{"compound": "HfTi2N2", "space_group": "Immm", "system": "(100) surface, 4.6 Å film", "method": "PBEsol", "workfunction [eV]": 3.3}
{"compound": "Al2NiRu4Ti", "space_group": "R-3m, no. 166", "method": "r2SCAN", "density of electronic states g(E) within roughly 0.4 eV on either side of the Fermi level [states/eV per atom]": 0.625}
{"compound": "La2Au4AgGa3", "space_group": "C222", "system": "Si substituting for Ga (4-fold site), 1 in 9", "method": "r2SCAN", "a-axis length [Å]": 6.379, "b [Å]": 6.403, "cell parameter along the c axis [Å]": 10.38, "mean dopant-site bond length (CN = 4) [Å]": 2.545, "lattice volume change on a per-atom basis [%]": -0.636}
{"compound": "IrAl2", "space_group": "P-62m", "system": "(10-10) surface, 12.3 Å film", "method": "TM", "density of electronic states g(E) within roughly 0.2 eV on either side of the Fermi level [states/eV per atom]": 0.356}